DFT results

compound & space group & case & method & Bader charge on Os in the most stable configuration [e] & m_Os, lowest-energy state [μB] & relaxation volume in the lowest-energy state [Å^3] & nearest osmium-carbon separation in the lowest-energy state [Å] \\
\hline
niobium carbide (NbC) & Fm$\bar{3}$m & vacancy-mediated Os diffusion, on Nb's site, paired with a vacancy of Nb & r2SCAN & 0.77 & 0 & -5.1 & 2.14 \\